According to vdW-DF2, TiF4 on unpassivated TiN(100) (undissociated, 0.86 molecules/nm²) has a shortest bond from adsorbate Ti to surface N of 1.90 Å.